Computed values

(V_O + F) near the interface of amorphous SiO2 with overlying monoclinic HfO2(001), 1.5 Å into the monoclinic HfO2 from interface 1
functional: DFT (r2SCAN)
remark: one site in one model; a lower state of another sort isn't counted; not checked against measurements
binding energy (positive if bound) relative to interstitial F 3.4 Å into the monoclinic HfO2 (Fermi level at the VBM of monoclinic HfO2): 4.44 eV
binding energy (positive if bound) relative to interstitial F 3.4 Å into the monoclinic HfO2 (Fermi level at mid-gap of monoclinic HfO2): 4.44 eV